DFT results

freestanding Ga2O3 membrane with (001) faces and 6 cation layers, taken from the β polymorph (C2/m), indexed on a 12.2 × 3.0 × 5.8 Å cell, bare by r²SCAN+rVV10 (remark: not checked against measurements) → tensile surface stress along the 3.04 Å in-plane lattice vector (compression negative) 0.17 N/m, surface stress f⊥ (perpendicular to the 3.04 Å cell edge, positive for tension) 2.14 N/m, shear surface stress abs(f12) (axis 1 along the 3.04 Å lattice vector) 0.01 N/m